rhombohedral AuCu6 [R-3m, no. 166], -0.5% uniaxial strain along [0001]; RPBE; density of states within about 0.2 eV of the Fermi energy 0.302 states/eV per atom
high-temperature tetragonal niobium oxyphosphate, +6.75% shear strain between [001] and [100]; PBE; average distance from each atom to its closest neighbor 1.603 Å; distance from oxygen to the closest atom in its first coordination shell 1.540 Å; distance from O to its farthest first-shell neighbor 1.759 Å